Calculated properties

r2SCAN run on Si, C–F defect pair (C_Si–F_i), in its lowest form at each charge finished: relaxation volume ΔV_rel of the -1 charge state, Fermi energy at the valence band edge = -17.8 Å3, relaxation volume in charge state -1 with the Fermi level at the conduction band minimum = -14.9 Å3, minimum dE_f/dε over defect orientations for biaxial tensile strain in the (001) plane, q = -1, EF at the VBM = 135 meV/%, upper bound over defect orientations of the formation energy change per unit tensile biaxial strain in the (001) plane, charge -1, Fermi level at VBM = 137 meV/%, lowest slope of formation energy vs. tensile strain among defect orientations, uniaxial stress along [110], charge -1, Fermi level at the valence band maximum = 58 meV/%, maximum strain derivative of the defect formation energy over orientations, uniaxial tension along [110], charge state -1, Fermi level at the VBM = 71 meV/%
r²SCAN+rVV10 run on bare monoclinic HfO2(-111), reaction Hf(hfac)4* + 4 H* (on O) → Hf vacancy holding 4 H + Hf(hfac)4(g) at a top Hf atom (originally bonded to 6 O), 1.31 nm² cell (remark: not checked against measurements; a state may be metastable; crowded by its periodic images) finished: desorption energy (E_des) of the etch product = 3.81 eV
r²SCAN-D4//ωB97X-D3(BJ) run on dissociative ionization of gaseous CH2FCl into CH2Cl + F⁺ + 2 e⁻ by electron impact finished: thermochemical reaction threshold ΔE(0 K) = 22.04 eV
PBEsol ΔSCF on r²SCAN+rVV10 geometries run on β-Si3N4(0001) slab terminated by 6.0 NH2 and 6.0 NH per square nanometer of surface, N atom (in AlCl2H5HfN3; bonded to H, Al and Hf; donating an H bond to N) of the adsorbed product of the step Hf-N-H* + AlCl3 → Hf-N-AlCl2* + HCl (earlier: HfCl4 binds at N-H and loses Cl as HCl, then NH3 replaces the grafted group's Cl with NH2, releasing HCl (three times)), coverage 0.67 per nm² (remark: its lab check passed, but had no case like this; the product may have lower forms) finished: N 1s XPS binding energy referred to the vacuum level of the surface before adsorption and calibrated to a single measured peak = 399.81 eV, nitrogen 1s core-electron binding energy shift (ΔCEBE) from the same level in the substrate = -0.74 eV